Calculated properties

monoclinic ZrO2 in P21/c, Cu on Zr's site, charge +1, spin 1, about C1 symmetry | HSE06 hybrid DFT (remark: a lower, rearranged state exists) | sum of Cu atomic spin populations 0.01 electrons | sum of O atomic spin populations 2.05 electrons | sum of Zr atomic spin populations -0.06 electrons
rutile TiO2, Ti-site Cu, defect charge 0, electron spin 3/2, point symmetry ~C1 | r2SCAN on HSE06 geometries (remark: a lower, rearranged state exists) | sum of Cu atomic spin populations 1.02 electrons | sum of O atomic spin populations 2.01 electrons | sum of Ti atomic spin populations -0.03 electrons
zincblende SiGe, Si-site Cu, ordered alloy, q = -2, S = 1/2, near-Cs symmetry | HSE06 hybrid DFT | sum of Cu atomic spin populations 0.21 electrons | sum of Ge atomic spin populations 0.51 electrons | sum of Si atomic spin populations 0.28 electrons
wurtzite GaN, Ga-site Cu, Q = -1, S = 1/2, point group ~Cs | PBEsol on HSE06 geometries (remark: not a gapped ground state in this method) | sum of Cu atomic spin populations 0.51 electrons | sum of Ga atomic spin populations 0.03 electrons | sum of N atomic spin populations 0.46 electrons
α-quartz SiO2 in P3_221, Si-site Cu, defect charge 0, electron spin 3/2, point symmetry ~C2 | r2SCAN on HSE06 geometries | sum of Cu atomic spin populations 1.15 electrons | sum of O atomic spin populations 1.83 electrons | sum of Si atomic spin populations 0.02 electrons
monoclinic HfO2 in P2_1/c, Hf-site Cu, Q = +1, S = 1, ~C1 | PBEsol on HSE06 geometries (remark: a lower, rearranged state exists; the ground state is unsure) | sum of Cu atomic spin populations 0.05 electrons | sum of Hf atomic spin populations -0.06 electrons | sum of O atomic spin populations 2.01 electrons
c-Si, Zn-Cu pair (Zn_Si–Cu_i), Q = 0, S = 1/2, point group ~Cs | HSE06 hybrid DFT | sum of Cu atomic spin populations 0.06 electrons | sum of Si atomic spin populations 0.85 electrons | sum of Zn atomic spin populations 0.10 electrons